DFT results

Cu3B2P2O9(HPO4)(OH)2 (space group Cc) by r²SCAN => elastic constant (C44) 39.6 GPa, elastic constant (C55) 40.5 GPa, elastic constant (C66) 69.3 GPa, elastic constant (C15) 1.9 GPa, elastic constant (C25) -3.9 GPa, elastic constant (C35) 23.5 GPa
TbWO4Br (space group P-1) by r²SCAN => elastic constant (C45) 2.3 GPa, elastic constant (C46) 3.7 GPa, elastic constant (C56) 2.2 GPa
Ba6Te3SeS2 (space group C2/m) by r2SCAN+rVV10 => elastic constant (C11) 64.4 GPa, elastic constant (C12) 20.7 GPa, elastic constant (C13) 27.9 GPa, elastic constant (C22) 64.4 GPa, elastic constant (C23) 28.0 GPa, elastic constant (C33) 56.8 GPa
Cu3Sn (space group R-3m) by r²SCAN => elastic constant (C11) 185 GPa, elastic constant (C12) 87.0 GPa, elastic constant (C13) 81.9 GPa, elastic constant (C33) 183 GPa, elastic constant (C44) 27.9 GPa, elastic constant (C14) 13.5 GPa
Nb3SiN (space group Cmcm) by r²SCAN => elastic constant (C44) 99.1 GPa, elastic constant (C55) 145 GPa, elastic constant (C66) 163 GPa
Cs4Fe2S5 (space group P-1) by r2SCAN+rVV10 => elastic constant (C24) -0.7 GPa, elastic constant (C25) -4.9 GPa, elastic constant (C26) 2.4 GPa, elastic constant (C34) 5.5 GPa, elastic constant (C35) -2.2 GPa, elastic constant (C36) 4.5 GPa
Fe(SO4)2 (space group P1) by r2SCAN+U => elastic constant (C11) 62.6 GPa, elastic constant (C12) 10.2 GPa, elastic constant (C13) 25.6 GPa, elastic constant (C22) 59.3 GPa, elastic constant (C23) 19.6 GPa, elastic constant (C33) 54.6 GPa
AlTi2O5 (space group Cmcm) by r2SCAN+U => elastic constant (C11) 382 GPa, elastic constant (C12) 168 GPa, elastic constant (C13) 128 GPa, elastic constant (C22) 343 GPa, elastic constant (C23) 117 GPa, elastic constant (C33) 285 GPa